DFT results

formula, system, method, remark, C_Q(⁷¹Ga) [MHz]
amorphous In-Ga oxide (In:Ga = 1:5), "Ga atom (bonded to 4 O; to 5 O without the defect; 2.16 Å from the defect) at an O vacancy with two H 4.0 and 5.8 Å away (charge +2; as one H on metal and a hydroxyl; the missing O was bonded to 3 Ga; the metals nearest to the vacant site are Ga at 2.1 Å, Ga at 2.2 Å, Ga at 2.6 Å, Ga at 2.8 Å and Ga at 3.0 Å)", HSE06 on r²SCAN geometries, such values missed their lab check; a learned potential made the glass; includes a lasting rearrangement of the glass, -23.0